Crystal & Space group & System & Method & Remark & Result \\
\hline
Ti2Sn3SSe9 & P1 & neutral S-on-Se antisite (site 8 of 9), 30-atom cell, from the pure elements & r²SCAN+D3(BJ) & doubtful: it includes the strain energy of another functional's geometry & formation enthalpy -0.26 eV \\
Cu2MnGeS4 & Pmn21 & neutral Ge vacancy, 32-atom cell & r²SCAN & - & total spin magnetic moment of the cell 16 μ_B; maximum local spin moment 4.123 μ_B \\
CdI2-type hafnium diselenide & - & I_Se, substitution level 1/18 & r²SCAN+D3(BJ) & - & a-axis length 3.753 Å; lattice parameter c 6.308 Å; ⟨dNN⟩ (dopant site, 3-fold coordination) 2.963 Å; change in average atomic volume 1.661 % \\
Sn2Ge7Si3 & Cm & Al_Sn (next to 3 Ge and 1 Si), substitution level 1/6 & PBEsol & - & calculated HOMO-LUMO energy gap ΔEHL 0.000 eV \\